Calculations on a Na-for-Hf substitution (Na_Hf) (site 2 of 2) in Hf3NbN4 (space group C2/m) (16.7% Na) with GGA-PBE yield an electronic density of states near the Fermi level (within about 0.4 eV) of 0.213 states/eV per atom.
Calculations on the (11-20) surface of Nb2C (space group P-3m1) (7.8 Å film) with GGA-PBEsol yield a surface formation energy of 3.26 J/m2.